Calculated properties

Formula	Symmetry	Functional	Result
MoVO5	P4/n	r²SCAN+U+rVV10	mass per unit volume 4.25 g/cm³; energy above the convex hull of competing phases 21 meV/atom
Zr2Hf2N3	C2/m	PBEsol	mass per unit volume 10.40 g/cm³; energy above the convex hull of competing phases 5 meV/atom; density of states at the Fermi level 0.35 per eV per atom